Simulation summary

Formula & System & Theory & Remark & Ti–H bond length [Å] & Minimum Ti–Si bond length [Å] & Longest Ti–Si bond length [Å] & Surface–adsorbate Ti–Si bond length [Å] \\
\hline
bare C54-TiSi2(001) & surface Ti atom (bonded to H and 8 Si, and to Si of the adsorbate; 0.1 Å below the adsorbate-free surface's top heavy atom) beside intact adsorbed SiH2(NHtBu)2, coverage 0.64 per nm² & r2SCAN+rVV10 & the thin slab distorts; the surface is metastable, as it has a lower form; at best metastable, as a reacted form is lower & 1.94 & 2.51 & 2.85 & 2.87 \\